one-shot HSE06 on r²SCAN+rVV10 orbitals and geometries run on free-standing brookite TiO₂(100) slab with 6 cation layers, Miller indices referred to a 9.2 × 5.4 × 5.1 Å cell, 1 HF adsorbed per 28 Å² surface cell on each side (remark: not checked against measurements; sensitive to the arrangement of H) finished: ionization potential change ΔI compared with the bare slab (bulk valence band top to vacuum level, both faces averaged) = 0.17 eV
one-shot HSE06 on r²SCAN+rVV10 orbitals and geometries run on free-standing (110) slab of tetragonal (P42/nmc) ZrO₂ with 6 cation layers, Miller indices referred to a 3.6 × 3.6 × 5.2 Å cell, 1 H₂O adsorbed per 26 Å² surface cell on each side (remark: not checked against measurements; it may have no barrier to the lower form; sensitive to the arrangement of H; only metastable) finished: ionization potential change ΔI compared with the bare slab (bulk valence band top to vacuum level, both faces averaged) = -0.95 eV
one-shot HSE06 on r²SCAN+rVV10 orbitals and geometries run on a free-standing (111) film of 5 cation layers cut from monoclinic (P21/c) Hf0.5Zr0.5O2, Hf and Zr in alternate planes, with 1 H2O taken up on each face per 49 Å² cell (remark: not checked against measurements; sensitive to the arrangement of H) finished: ionization potential change ΔI compared with the bare slab (bulk valence band top to vacuum level, both faces averaged) = -0.19 eV
one-shot HSE06 on r²SCAN+rVV10 orbitals and geometries run on vacuum-separated HfO₂ (100) slab containing 6 cation planes and constructed from the antipolar orthorhombic structure (space group Pbca), Miller indices referred to a 10.0 × 5.2 × 5.0 Å cell, 2 HCl adsorbed per 26 Å² surface cell on each side (remark: not checked against measurements; sensitive to the arrangement of H) finished: ionization potential change ΔI compared with the bare slab (bulk valence band top to vacuum level, both faces averaged) = 0.90 eV